Calculations on H_i near the interfaces of the HfO$_{2}$/SiO$_{2}$/Si(110) stack (1.2 Å into the Si from interface 1, the upper (110) face of Si against SiO2, bonded to 1 O at charge +1, bonded to 1 Si at charge -1) with HSE06 (remark: one site in one model; its depth differs with its charge; this method missed its lab check) yield an ε(+1/-1) − E$_{VBM}$, Si of 1.00 eV, an energy from the +1/-1 defect level up to the conduction band minimum of silicon of 0.12 eV, an E$_{t}$ − E$_{v}$ (+1/-1), a-SiO$_{2}$ of 4.54 eV, an E$_{CBM}$(a-SiO$_{2}$) − ε(+1/-1) of 2.93 eV, an E$_{t}$ − E$_{v}$ (+1/-1), a-HfO$_{2}$ of 3.86 eV and an E$_{CBM}$(a-HfO$_{2}$) − ε(+1/-1) of 1.70 eV.
With HSE06, we obtain for a Si dangling bond (backed by three Si, a centre of the Pb family) with added OH near the interface of SiO$_{2}$ layer on Si(001) (model no. 3) (0.9 Å into the Si from interface 1) (remark: one site in one model; one charge is only metastable; a lower structure may be missing; the passivant also bonds to other atoms; includes a wider rearrangement of the stack; its rebonding leaves an atom further out short of a bond; its depth differs with its charge; this method missed its lab check) an ε(+2/0) − E$_{VBM}$, Si of -0.77 eV and an ε(+1/0) − E$_{VBM}$, Si of -1.43 eV.